{"formula": "methylated amorphous SiO2 (a model of SiOCH), with 2.8 Si-CH3 and 1.4 OH per nm²", "case": "tricarbonyl(trimethylenemethane)ruthenium adsorbed on a full inhibitor layer of (3-aminopropyl)triethoxysilane (bound by APTES + H* → SiC7H18NO2* + C2H6O; 0.7 per nm²), 1.45 nm² cell, gas at 10 Pa", "xc": "transition-state theory on HSE06-D3(BJ)//r²SCAN+rVV10", "remark": "not checked against measurements; one patch of a glass that a learned potential made; the slab may have a lower form; with estimated vibrations", "log10(equilibrium coverage) of the molecularly adsorbed species at 250 °C, as a fraction of sites and with reactions neglected": -7.4}
{"formula": "bare W(110)", "case": "reaction HfCp(NMe2)3 → Hf(C5H5)(NMe2)2* + NMe2* (HfCp(NMe2)3 = (cyclopentadienyl)tris(dimethylamido)hafnium) at a full inhibitor layer of 1-octanethiol (bound by OctSH → C8H17S* + ½ H2; 6.1 per nm²), 1.48 nm² cell, gas at 10 Pa", "xc": "transition-state theory on r²SCAN+rVV10", "remark": "not checked against measurements; a structure isn't fully relaxed; a surface atom is drawn up, over an unknown barrier; from a constrained structure, not a true saddle; with estimated vibrations", "log10 of the pre-exponential factor for the reaction from the adsorbed state in s⁻¹ at 250 °C": 8.2, "log10 of the rate constant from the adsorbed state in s⁻¹ at 250 °C": -101.3}
{"formula": "TiN(100) (clean surface)", "case": "reaction GaMe3 → GaMe2* + Me* (GaMe3 = trimethylgallium) at a full inhibitor layer of butanethiol (bound by BuSH → C4H9S* + ½ H2; 5.6 per nm²), 1.78 nm² cell", "xc": "rev-vdW-DF2//r²SCAN+rVV10", "remark": "not checked against measurements; from a constrained structure, not a true saddle; the inhibitors move aside, over an unknown barrier; the reference layer relaxed to a lower form", "energy of the transition state with respect to the separated reactants [eV]": 3.38, "TS energy on the inhibited surface relative to that on the uninhibited surface, each at its best site [eV]": 3.31}
{"formula": "amorphous HfO₂ surface bearing 6.7 OH groups per nm²", "case": "reaction O-H* + HfCp(NMe2)3 → O-Hf(C5H5)(NMe2)2* + HNMe2 (HfCp(NMe2)3 = (cyclopentadienyl)tris(dimethylamido)hafnium) at a full inhibitor layer of octylphosphonic acid (bound by OctPO3H2 + OH* → PC8H17O3* + H* + H2O; 5.0 per nm²), 1.19 nm² cell, gas at 10 Pa", "xc": "transition-state theory on r²SCAN+rVV10", "remark": "not checked against measurements; a structure isn't fully relaxed; from a constrained structure, not a true saddle; one patch of a glass that a learned potential made; the reference layer relaxed to a lower form; with estimated vibrations", "log10 of the pre-exponential factor for the reaction from the adsorbed state in s⁻¹ at 250 °C": 8.1, "log10 of the rate constant from the adsorbed state in s⁻¹ at 250 °C": -161.2}
{"formula": "Ru (0001), bare", "case": "reaction [C4H9S]* + Hf(MeCp)2Me2 → Me* + [C4H9S]Hf(MeCp)2Me (Hf(MeCp)2Me2 = dimethylbis(methylcyclopentadienyl)hafnium) at a full inhibitor layer of butanethiol (bound by BuSH → C4H9S* + ½ H2; 5.7 per nm²), 1.57 nm² cell, gas at 10 Pa", "xc": "transition-state theory on r²SCAN+rVV10", "remark": "not checked against measurements; a structure isn't fully relaxed; an inhibitor lifts off the surface, over an unknown barrier; from a constrained structure, not a true saddle; the final products' energy is unknown; with estimated vibrations", "log10 of the net rate per site in s⁻¹ at 150 °C, for this reaction in the absence of competing ones": -40.0, "log10 of the net rate per site in s⁻¹ at 250 °C, for this reaction in the absence of competing ones": -33.0, "log10 of the net rate per site in s⁻¹ at 350 °C, for this reaction in the absence of competing ones": -28.2}
{"formula": "bare Cu(111)", "case": "reaction [C3H7O]* + Ru(EtCp)2 → EtCp* + [C3H7O]Ru(EtCp) (Ru(EtCp)2 = bis(ethylcyclopentadienyl)ruthenium) at a full inhibitor layer of isopropanol (bound by iPrOH → C3H7O* + ½ H2; 3.4 per nm²), less one molecule per cell,, 1.48 nm² cell", "xc": "rev-vdW-DF2//r²SCAN+rVV10", "remark": "not checked against measurements", "E(separated products) − E(separated reactants) [eV]": 2.06}